First-principles data

According to PBE+D3, ErPO4 (space group I41/amd) (remark: 4f levels left out) has a calculated band gap of 6.08 eV.